| Formula | Space group | Case | Method | Remark | DOS within ~0.4 eV of EF [states/eV per atom] |
|---|---|---|---|---|---|
| LaB6 | Pm-3m | neutral La interstitial, 28-atom cell | PBEsol | - | 0.228 |
| alpha-Ti | P63/mmc | Ta substituting for Ti, 1 in 36 | r2SCAN | doubtful: the average over energy may be far from the value at the Fermi level itself, and can even change the other way | 1.089 |